Calculated properties

crystal  symmetry  system  method  result  measured
rhombohedral Cr₆V₇  R-3m  -  r2SCAN  unit-cell parameter a 4.692 angstrom; lattice parameter c 25.88 angstrom; theoretical density 6.750 g/cm3; mean nearest-neighbour distance 2.424 angstrom; shortest bond length from V to its first coordination sphere 2.298 angstrom; longest V bond length in the first coordination shell 2.959 angstrom  -
rhombohedral Pb₂O₃  R-3  -  r²SCAN+rVV10  unit-cell parameter a 5.748 angstrom; lattice parameter c 17.60 angstrom; theoretical density 9.148 g/cm3; mean nearest-neighbour distance 2.205 angstrom  Pb2O3 (P21/c): density 10.05 g/cm³ (298 K)
monoclinic TiZrHf₂O₈  Pm  +3% uniaxial strain along [001]  PBEsol  unit-cell parameter a 6.212 angstrom; b-axis length 3.909 angstrom; lattice parameter c 9.716 angstrom; theoretical density 4.392 g/cm3; mean nearest-neighbour distance 1.932 angstrom; shortest bond length from Ti to its first coordination sphere 1.799 angstrom  -
Sn3Si3C8  R3m  at 1.5 GPa  r2SCAN  unit-cell parameter a 3.246 angstrom; lattice parameter c 55.78 angstrom; theoretical density 5.251 g/cm3; mean nearest-neighbour distance 1.893 angstrom; shortest bond length from C to its first coordination sphere 1.582 angstrom; longest C bond length in the first coordination shell 2.199 angstrom  -
tetragonal Rh₄TiMg₃  P4/mmm  -  r2SCAN  unit-cell parameter a 4.335 angstrom; lattice parameter c 6.208 angstrom; theoretical density 7.577 g/cm3; mean nearest-neighbour distance 2.654 angstrom; shortest bond length from Mg to its first coordination sphere 2.642 angstrom; longest Mg bond length in the first coordination shell 2.691 angstrom  -
Mn2ZnGa  P4/mmm  -  PBEsol  unit-cell parameter a 3.792 angstrom; lattice parameter c 3.541 angstrom; theoretical density 7.988 g/cm3; mean nearest-neighbour distance 2.594 angstrom  -
Cd3Zn2Se3Te2  R3m  -  r2SCAN  unit-cell parameter a 4.008 angstrom; lattice parameter c 50.16 angstrom; theoretical density 6.854 g/cm3; mean nearest-neighbour distance 2.819 angstrom; shortest bond length from Cd to its first coordination sphere 2.828 angstrom; longest Cd bond length in the first coordination shell 3.002 angstrom  -
tetragonal Ni₃P  -  -2.4% uniaxial strain along [001]  r2SCAN  unit-cell parameter a 8.954 angstrom; lattice parameter c 4.221 angstrom; theoretical density 8.128 g/cm3; mean nearest-neighbour distance 2.205 angstrom; shortest bond length from Ni to its first coordination sphere 2.192 angstrom; longest Ni bond length in the first coordination shell 2.932 angstrom  unstrained Ni3P (I-4): a = 8.952, c = 4.388 Å, density 7.833 g/cm³ (x-ray)
orthorhombic Fe₁₄MnSi  Cmmm  +0.75% uniaxial strain along [100]  PBEsol  unit-cell parameter a 5.602 angstrom; b-axis length 7.839 angstrom; lattice parameter c 7.857 angstrom; theoretical density 8.324 g/cm3; mean nearest-neighbour distance 2.404 angstrom; shortest bond length from Si to its first coordination sphere 2.409 angstrom  -
BaSmFe2O5  P4/mmm  -  PBEsol  unit-cell parameter a 3.864 angstrom; lattice parameter c 7.341 angstrom; theoretical density 7.263 g/cm3; mean nearest-neighbour distance 2.089 angstrom  -
Ga2Al2NAs3  P3m1  -  r2SCAN  unit-cell parameter a 3.794 angstrom; lattice parameter c 12.52 angstrom; theoretical density 4.598 g/cm3; mean nearest-neighbour distance 2.255 angstrom  -
orthorhombic PtRuTa₂  Cmmm  -1.6% uniaxial strain along [001]  r2SCAN  unit-cell parameter a 7.596 angstrom; b-axis length 8.193 angstrom; lattice parameter c 4.106 angstrom; theoretical density 17.11 g/cm3; mean nearest-neighbour distance 2.726 angstrom; shortest bond length from Pt to its first coordination sphere 2.793 angstrom  -